Simulation summary

bare Rh(111), surface Rh atom (bonded to H and 9 Rh, and to Si of the adsorbate; 0.1 Å above the adsorbate-free surface's top heavy atom; one of 2 alike) beside reacted SiH2(NMe2)2 (split into C4H12N2Si (on Rh) and 2 × H (on Rh)), coverage 1.01 per nm² / PBEsol ΔSCF on r2SCAN+rVV10 geometries (remark: its lab check passed, but had no case like this; other products may be lower) / Fermi-referenced Rh 3d5/2 XPS binding energy calibrated to a single measured peak 307.00 eV / Rh 3d5/2 relative binding energy (substrate line set to zero) -0.22 eV